DFT results

bare MgO(100), O atom (bonded to O and 2 Mg of the surface) of adsorbed atomic O, coverage 0.71 per nm² by r2SCAN ΔSCF on r2SCAN+rVV10 geometries → initial-state component of the O 1s binding energy shift with respect to the substrate line 1.69 eV
a-Al2O3 slab with 7.2 surface OH per nm², reaction Mo(CO)6 → Mo(CO)5* + CO at a full inhibitor layer of acetylacetone (enol) (bound by Hacac + OH* → C5H7O2* + H2O; 3.6 per nm²), 1.11 nm² supercell, gas pressure 10 Pa by transition-state theory on ωB97M-V//r2SCAN+rVV10 (remark: not checked against measurements; a surface atom is drawn up, over an unknown barrier; an unconfirmed saddle; one patch of a glass that a learned potential made; the slab has a lower form; with estimated vibrations) → log k (base 10, k in s⁻¹) for the surface reaction from the adsorbed state at 250 °C -5.5